DFT results

Q: What does DFT-HSE06 give for the scandium niobium oxide Sc3NbO (Pm-3m)?
A: The calculated VBM–CBM gap is 0.0 eV.

Q: What does DFT-PBEsol give for Ti3C2Ge (P63/mmc) (+1.6% biaxial strain in the (0001) plane, other dimensions held)?
A: The resistivity ρ at 300 K is 17 uOhm cm.
Experimentally, unstrained Ti3C2Ge (312 MAX phase, P63/mmc) has a resistivity of 28 μΩ cm (300 K).